Computed values

corundum V₂O₃ (-2.4% uniaxial strain along [0001]) was studied in r²SCAN+rVV10 (remark: doubtful), where its electronic density of states near the Fermi level (within about 0.2 eV) equals 0.616 states/eV per atom and its spin polarization near the Fermi level equals 90.55 %. CdPb₄Se₅ (space group I-4m2, No. 119) was studied in DFT (PBE), where its formation energy from the elements equals -0.4 eV per atom.